Simulation summary

Compound; System; Theory; Remark; Result
SiH2N(C(CH3)(NCH3))(CH3) adsorbed on Si-terminated NiSi2(111); -; rev-vdW-DF2; -; "adsorbate net charge from Bader charge analysis -0.29 e; Δφ on adsorption at 1.15 nm² per adsorbate -1.43 eV; top harmonic vibrational frequency of the adsorbed species 3081 cm⁻¹"
TiN(100) (clean surface); pinacolborane adsorbed, 1.16 nm² slab cell, gas phase at 10 Pa; transition-state theory on rev-vdW-DF2//r2SCAN+rVV10; not checked against measurements; common logarithm of the fraction of sites occupied by the intact molecule at equilibrium at 250 °C, disregarding reactions -0.8